According to DD-r2SCAN, the Be$_{\mathrm{Si}}$–Cl$_{\mathrm{C}}$ pair in 4H-SiC (on the hexagonal site of C and the quasi-cubic site of Si, net spin 0 μB at charge +1 and 1 μB at charge 0, in a metastable form at charge +1) (remark: the carrier changes its orbital on the way; from an extrapolated curve; such barriers missed their lab check, and real ones can be far lower) has an E$_{b}$,p (classical, CC diagram, q = 0 before capture) of 1.87 eV.
According to r2SCAN+rVV10, a slab model of the tetragonal ZrO$_{2}$ (101) surface (P42/nmc, free-standing, 6 cation layers) (indexed on a 3.6 × 3.6 × 5.2 Å cell, bare, doped with 2 In for Zr and 1 O vacancy per 45 Å² cell, dopants in the middle layers) (remark: not checked against measurements; the doped film is only metastable; includes a rearrangement of a face) has a solution energy per In, taking up bixbyite In$_{2}$O$_{3}$ and giving off monoclinic ZrO$_{2}$ of 0.716 eV per In and a magnitude of the doping-induced change in the vacuum-level step of 0.32 eV.
At the RPBE at r2SCAN's lattice level, the N$_{\mathrm{O}}$–Y$_{\mathrm{Hf}}$ pair in HfZrO$_{4}$ [Pc, no. 7] (polar orthorhombic phase, Hf and Zr in alternate (001) planes, charge +3, at a 3-fold site of O, C1 symmetry, local vibrational mode: the highest of 2) (remark: its lab check passed, but had no case like this) shows a harm. freq. of 1089 cm⁻¹.
According to LDA, rock-salt MgO with 1 B for Mg and 1 Li for Mg in 16 formula units (lowest arrangement found, stress-free, space group Cm, pseudocubic axes a ≤ b ≤ c, single domain at 0 K and fixed strain) (remark: not checked against measurements; r2SCAN+rVV10 misses the rise in permittivity seen in real (Be,Mg)O films) has a ΔD/(ε$_{0}$ ΔE) along c between E = ±1 MV/cm of 10.0, a c-axis induced polarization at E = 1 MV/cm of 0.80 μC/cm2 and an energy storage density at 1 MV/cm along c of 0.40 J/cm³.
According to r²SCAN, the Ga_Si substitutional defect near the Si$_{3}$N$_{4}$/GaN interface, polar-face model (4.0 Å into the amorphous Si3N4 from interface 1, the Ga face, (0001), of GaN against Si3N4, at a site bonded to 4 N) (remark: one site in one model; one charge is only metastable; the same calculation in HSE06 missed its lab check) has a thermodynamic charge transition level ε(0/-1) referenced to the GaN valence band maximum of -0.74 eV.
At the r²SCAN level, a Ga atom (bonded to 5 O; 3.64 Å from the defect) at an O vacancy holding two H (charge 0; as two H on metals; the missing O was bonded to 1 In and 2 Zn; nearest metals Zn at 2.0 Å, In at 2.0 Å, Zn at 2.3 Å, In at 3.2 Å and Ga at 3.5 Å) in In-Ga-Zn oxide (amorphous, 3:1:2 metal atomic ratio) (remark: not checked against measurements; a learned potential made the glass; with the core hole its sign may differ) shows an initial-state Ga 1s core-level binding energy shift relative to the Ga average in the defect-free film of -0.37 eV and a ΔE$_{B}$(Ga 1s, initial state) with respect to the same site in the defect-free cell of -0.14 eV.
At the ωB97M-V/SMD//B3LYP-D4 level, the aqueous cleavage of the Hf-O bond of Hf(OH)3-OAl(OH)2(H2O) (a cluster model of doped or mixed HfO2) by F⁻ (3 further explicit waters, etchant at 1 mol/L, a path on which the metal first binds the new group) (remark: this method missed its lab check; includes the metal's uptake of water; the metal may hold too few waters; forms with a further bridge, which can be much lower, were left out) shows a G(TS2) − G(separated reactants) for the Hf–O bond-breaking step at 25 °C of -50.8 kJ/mol.
According to RPBE//rev-vdW-DF2, the reaction Ni(acac)2(g) + 13/11 SiH4(g) → Ni(s) + 13/11 SiH3OC(CH3)(CHC(CH3)(O))(g) + 4/11 CH3C(CH2)OH(g) + 13/11 C2H4(g) + 7/11 CO2(g) (acac: acetylacetonate) (remark: this method missed its lab check, putting depositions too far uphill) has a ΔE$_{elec}$ of reaction of -0.01 eV, a thermodynamic driving force as ΔG of reaction at 200 °C, each gas at 1 bar of -1.06 eV, a thermodynamic driving force as ΔG of reaction at 300 °C, each gas at 1 bar of -1.27 eV and a thermodynamic driving force as ΔG of reaction at 400 °C, each gas at 1 bar of -1.49 eV.
At the r2SCAN+rVV10 level, the reaction ZrBr3* + F* + HBr(g) → ZrBr4* + HF(g) at a top Zr atom (originally bonded to 6 F) on β-ZrF4(-111) (1.80 nm² cell) (remark: not checked against measurements; a state may be metastable) shows a reaction energy for uptake of the ligand of 0.86 eV.
According to LAK on r2SCAN geometries, an O atom (neighbours Ga at 1.84 Å (which has 4 O), Zn at 1.99 Å (3 O), Ga at 2.17 Å (5 O), Zn at 2.24 Å (3 O); 2.89 Å from the defect) at an O vacancy holding one H (charge -1; as H on metal; the missing O was bonded to 1 Ga and 2 Zn; nearest metals Ga at 1.7 Å, Zn at 2.0 Å, Zn at 2.3 Å, Zn at 2.8 Å and Ga at 3.6 Å) in amorphous gallium zinc oxide with an atomic Ga:Zn ratio of 1:1 (remark: such values missed their lab check; a learned potential made the glass; it may ionize in a larger cell; metals trap two of the electrons; the sign means little, as η is near 1) has a ¹⁷O quadrupole coupling constant (C_Q) of 1.85 MHz and a η$_{Q}$ of 1.
At the r²SCAN level, tetragonal (P42/nmc) HfO$_{2}$ co-doped with 6.25 at.% Y and 3.12 at.% W (cation basis) (stress-free, one quasi-random Hf29Y2WO64 cell) (remark: the same calculation in r2SCAN+rVV10 missed its lab check) shows a relative energy (polar Pca2_1 phase = 0) of 49.4 meV per formula unit.
At the r2SCAN+rVV10 level, CoCp2 adsorbed on fluorinated monoclinic ZrO2(-111), with 18.0 F per nm² (coverage 0.75 per nm², intact) (remark: the gap nearly closes, so it's sensitive to the cell and method; the surface is metastable, as it has a lower form; a bond of the surface opens) shows a shortest non-bonded adsorbate H to surface Zr distance of 3.23 Å, a largest change in Co-C bond length on adsorption of -0.100 Å and a largest-magnitude change in C-C bond length on adsorption (signed) of 0.022 Å.
According to PBEsol (partly with r2SCAN force constants) + T-matrix and Boltzmann transport, the point defect Ag$_{\mathrm{In}}$ in rhombohedral ZnInGaO$_{4}$ [R3m, no. 160] (ordered model, neutral, 2 unpaired electrons, averaged over directions) (remark: the same calculation in r2SCAN missed its lab check; leaves out scattering by the defect's spin or reorientation; the change in the bonds probably reaches beyond the atoms calculated; the real, disordered material conducts heat much less well) has a concentration of defects at which the phonon thermal conductivity at 300 K falls by 10% of 2.5e+20 cm⁻³.
According to r²SCAN, a Ga dangling bond with three N back-bonds plus an added F atom near the interface between Al$_{2}$SiO$_{5}$ and GaN(0001) (0.8 Å into the GaN from interface 1, the Ga face, (0001), of GaN against Al2SiO5) (remark: one site in one model; the site was built around H, so may be tight; a lower structure may be missing; the passivant also bonds to other atoms; not checked against measurements) has an E$_{b}$ (>0 bound) vs. interstitial F at 5.1 Å in GaN, E$_{F}$ = E$_{VBM}$(GaN) of 3.60 eV.
According to LAK on r2SCAN geometries, a Ga atom (bonded to 4 O; 3.30 Å from the defect) at interstitial H (charge -1; as H on metal; nearest metals Ga at 1.7 Å, In at 2.1 Å, In at 2.1 Å, In at 2.9 Å and Ga at 3.2 Å) in In-Ga-Zn oxide (amorphous, 3:2:1 metal atomic ratio) (remark: such values missed their lab check; a learned potential made the glass; usually not the lowest form at this charge) has a C_Q(⁷¹Ga) of 18.0 MHz.
At the r2SCAN+rVV10//rev-vdW-DF2 level, OH adsorbed on Si-terminated IrSi(011) (axes b < a < c) precovered with 15.3 Si per nm² (1.57 nm² cell) (remark: the same calculation in rev-vdW-DF2 missed its lab check on clean surfaces; the layer is metastable) shows a formation energy with H$_{2}$O(g) and H$_{2}$(g) as reference states of -1.64 eV and a ΔΔE_ads vs. clean surface (positive = weaker binding) of -0.22 eV.
According to r2SCAN+rVV10, the reaction AlCl3(g) → AlCl2* + Cl* (dissociative adsorption; AlCl2 goes to the N rest atom and Cl to the Al adatom) at an adatom and the nearest rest atom (bare Al and bare N) on otherwise bare AlN(000$\bar{1}$) with a 2x2 array of Al adatoms (1.00 nm² cell) has a ZPE contribution to E$_{a}$ (from the adsorbed state) of -0.02 eV, a ΔE$_{ZPE}$ of the TS, referenced to infinitely separated reactants of 0.01 eV, a ZPE(adsorbed pre-reaction complex) − ZPE(separated reactants) of 0.03 eV and a ZPE contribution to the product energy relative to the separated reactants of 0.03 eV.
At the BEEF-vdW on rev-vdW-DF2 geometries level, an ordered monolayer of the thiol C11H24OS (R-SH → RS* + ½ H2, R = 11-hydroxyundecyl) on bare NiAl(110) (4.33 molecules per nm², 1 per cell) (remark: this kind of calculation missed its lab check; such changes were mostly too negative) shows a work function change upon coating of -1.01 eV.
At the r2SCAN ΔSCF on r2SCAN+rVV10 geometries level, an Al atom (bonded to 2 C and Cl, and to 3 W of the surface) of intact adsorbed AlMe2Cl on pristine tungsten (110) substrate (coverage 0.88 per nm²) (remark: its lab check passed, but had no case like this; its calibration, in a metal, may not carry over; at best metastable, as a reacted form is lower) shows an E$_{B}$(Al 2p3/2) (E$_{F}$ = 0, calibrated to one experimental line) of 72.71 eV.
At the HSE06 on r2SCAN geometries level, a Zn atom (bonded to 4 O; 2.41 Å from the defect) at interstitial H (charge -1; as a hydroxyl; nearest metals Zn at 2.4 Å, Zn at 2.4 Å, Zn at 2.6 Å, Zn at 2.8 Å and In at 2.9 Å) in amorphous In-Zn oxide (In:Zn = 1:5) (remark: such values missed their lab check; a learned potential made the glass; it may ionize in a larger cell; metals trap two of the electrons, and in HSE06 such forms are almost never as stable as charge +1) shows a ⁶⁷Zn NQCC (C_Q) of -19.8 MHz.
According to r2SCAN-D4//ωB97X-D3(BJ), the reactant complex of the gas-phase oxidative addition Rh(EtCp)(CO) + SiH2Cl2 → Rh(SiH2Cl)(EtCp)Cl(CO) (singlet) (remark: not checked against measurements) has an enthalpy relative to the separated reactants at 298 K of -75.9 kJ/mol.
At the harmonic transition-state theory on optB88-vdW//rev-vdW-DF2 level, the reaction Al(CH3)3* → Al(CH3)2* + CH3* on Al-terminated RuAl(100) precovered with 2.5 Me-amd per nm² (1.61 nm² cell, Me-amd: N,N'-dimethylacetamidinate) (remark: the same calculation in rev-vdW-DF2 missed its lab check on clean surfaces' barriers; the layer rearranges into a higher form than its reference, and a lower one may exist) shows a log10 of the forward rate coefficient in s⁻¹ at 200 °C of 3.8, a log10 of the forward rate coefficient in s⁻¹ at 300 °C of 5.5, a log10 of the forward rate coefficient in s⁻¹ at 400 °C of 6.6 and a log10 of the backward rate constant in site⁻¹ s⁻¹ at 300 °C and unit coverages of 6.1.
At the r2SCAN + Landauer transport level, tin at the (21$\bar{3}$1) twin interface in hexagonal close-packed ruthenium (substituting for Ru, 1.07 solute atoms per nm²) (remark: this method missed its lab check on pure metals' clean boundaries; may not be converged) shows a RA_doped − RA_clean of 0.029 fΩ m², a RA product of 0.797 fΩ m², an electron reflection coefficient R (mean) of 54.7 % and a conductance per area from the Landauer formula of 0.6868 ×10¹⁵ S/m².
According to PBE0-D3(BJ)/SMD//B3LYP-D4 with 12 explicit outer waters, [Mo(H$_{2}$O)$_{6}$]^3+ + C$_{2}$H$_{6}$O$_{7}$P$_{2}$^2- = [Mo(C$_{2}$H$_{6}$O$_{7}$P$_{2}$)(H$_{2}$O)$_{4}$]^+ + 2 H$_{2}$O (aqueous) (ligand, in any protonation state: 1-hydroxyethane-1,1-diphosphonate) (remark: the same calculation in ωB97M-V/SMD missed its lab check; the method's mean absolute error on like measurements is 3.3 log units) has a common logarithm of the equilibrium binding constant at 25 °C of 9.5.
At the ωB97M-V/SMD//B3LYP-D4 level, the Si(OH)$_{3}$-C$_{2}$H$_{5}$ cluster (modelling a low-k film, as deposited or after a plasma) undergoing Si-C bond cleavage by HF$_{2}$⁻ in water (3 further explicit waters, etchant at 1 mol/L, associative path) (remark: this method missed its lab check) shows a Gibbs free energy of association of the separated reactants into the reactant complex at 25 °C of 6.9 kJ/mol, a Gibbs free energy of the first transition state (Si-F bond formation) relative to the separated reactants at 25 °C of 64.4 kJ/mol, a relative Gibbs energy of the intermediate adduct (25 °C, separated reactants taken as zero) of 48.3 kJ/mol, a ΔG$_{TS2}$ relative to the free reactants (Si-C breaking with H transfer, T = 25 °C) of 156.0 kJ/mol and a ΔG$_{PC}$ relative to isolated reactants (T = 25 °C) of -97.6 kJ/mol.
According to RPBE//rev-vdW-DF2, the reaction CoCp(CO)2* → CoCp(CO)* + CO* on Si-terminated CoSi2(111) precovered with 6.1 I per nm² (1.49 nm² cell) (remark: the layer rearranges into a higher form than its reference, and a lower one may exist; the search may have missed a lower arrangement of the layer) has an E$_{TS}$ relative to the gas-phase reactant of 3.86 eV.
According to ωB97X-D3(BJ), gaseous WCl5F has an electric dipole magnitude of 0.71 D.
At the r²SCAN level, an In vacancy near where Al$_{2}$O$_{3}$ meets the cation-terminated (001) face of In$_{0.5}$Ga$_{0.5}$As (6.4 Å into the In0.5Ga0.5As from interface 2, the lower cation-terminated (001) face of In0.5Ga0.5As against Al2O3, at a site bonded to 4 As) (remark: one site in one model; the defect moves or rebonds away from this site; the same calculation in HSE06 missed its lab check) shows a disproportionation energy U_eff for 2 D^q → D^(q+1) + D^(q−1), q = +2 of -0.86 eV, a disproportionation energy U_eff for 2 D^q → D^(q+1) + D^(q−1), q = +1 of 0.91 eV, a disproportionation energy U_eff for 2 D^q → D^(q+1) + D^(q−1), q = 0 of -0.42 eV and a disproportionation energy U_eff for 2 D^q → D^(q+1) + D^(q−1), q = -1 of 0.15 eV.
At the r2SCAN-D4/SMD//B3LYP-D4 level, the conversion of HF and HfF$_{3}$(NH$_{2}$) to NH$_{3}$ and HfF$_{4}$ in an aqueous medium (undissociated molecules at 1 mol/L in pure water, no explicit solvent) (remark: checked against only a few measurements; the continuum hydrates HF too weakly) shows a ΔG of reaction (25 °C) of -117.9 kJ/mol.
At the DD-r2SCAN level, Zn on Si's site next to interstitial C in diamond cubic Si [Fd-3m] (net spin 1 μB at charge -1 and 0 μB at charge -2, in a metastable form at charge -1) (remark: the same atoms are lower as another defect) shows a double acceptor level (2-/-) above E$_{v}$ of 1.00 eV and a double acceptor level (2-/-) below E$_{c}$ of 0.15 eV.
At the transition-state theory on rev-vdW-DF2 on r2SCAN+rVV10 geometries level, one He atom on free-standing monolayer 1H-MoS2 with a vacancy of one Mo and all its six S neighbours (remark: not checked against measurements; the empty opening is metastable; rough, by a factor of ten or more; no tunnelling) shows a decadic logarithm of the sheet penetration rate (s⁻¹ per opening, from free gas at 1 bar, 25 °C) of -0.6 and a decadic logarithm of the sheet penetration rate (s⁻¹ per opening, from free gas at 1 bar, 400 °C) of 3.9.
At the r2SCAN+rVV10 level, the reaction O-SiH2(NHtBu)* + NH3 → O-SiH(NH2)(NHtBu)* + H2 (co-reactant's ligand exchange; following O-H* + SiH2(NHtBu)2 → O-SiH2(NHtBu)* + tBuNH2; the grafted Si is bonded to one O of the surface) on α-cristobalite SiO$_{2}$(101) surface with 4.9 single silanol groups/nm² (1.63 nm² cell) shows a ZPE contribution to E$_{a}$ (from the adsorbed state) of -0.03 eV, a ΔE$_{ZPE}$ of the TS, referenced to infinitely separated reactants of 0.07 eV, a ZPE(adsorbed pre-reaction complex) − ZPE(separated reactants) of 0.10 eV and a ZPE contribution to ΔE$_{rxn}$ (separated products relative to separated reactants) of -0.15 eV.